## amorphous SiO2 with 4.1 OH per nm², band of the N-C stretch of CH3 bonded to N (mixed with the N-C stretch of CH2 bonded to C and N; one mode per cell) at the reacting site before the step O-H* + (O)2Hf(NEtMe)2* → (O)3Hf(NEtMe)* + HNEtMe (earlier: Hf(NEtMe)4 binds at O-H and loses NEtMe as HNEtMe, then the grafted group loses NEtMe as HNEtMe to another O-H), 1.5 nm² cell
GGA-PBEsol results
remark: such values missed their lab check in r2SCAN+rVV10; one small patch, and a learned potential made the glass
harmonic wavenumber: 1158 cm-1